Simulation summary

HSE06 gives Li on Hf's site in monoclinic HfO2 (space group P21/c) (net spin 1 μB at charge 0 and 0 μB at charge -1) (remark: from an extrapolated curve; such barriers missed their lab check, and real ones can be far lower) a non-radiative electron-capture barrier by Marcus theory, starting from charge state 0 of 1.18 eV. r2SCAN predicts that the antimony–chlorine complex (Sb(Si)–Clᵢ) in diamond cubic elemental silicon (space group Fd3̄m, no. 227) (net spin moment: 1 μB for charge +1, 0 μB for charge 0, metastable defect configuration for charge +1) (remark: it has rearranged away from the named sites; one charge is never the lowest (negative U); the pair isn't bound at some charges; such barriers missed their lab check, and real ones can be far lower) has a non-radiative electron-capture barrier by Marcus theory, starting from charge state +1 of 0.32 eV and a Marcus hole-capture barrier, q = 0 of 0.01 eV.